crystal & space group & case & functional & remark & DOS within ~0.4 eV of E_F [states/eV per atom] \\
\hline
PdSi2P3 & No. 44 & substitutional carbon impurity at the phosphorus site (next to 2 Pd and 2 Si), site fraction 1/15 & WC & doubtful: the average over energy may be far from the value at the Fermi level itself, and can even change the other way & 0.225 \\